First-principles data

compound	symmetry	case	functional	electron affinity [eV]
monoclinic ordered Al₀.₇₅In₀.₂₅N	Cm, No. 8	(010) facet, t_film = 6.4 Å	PBEsol	3.86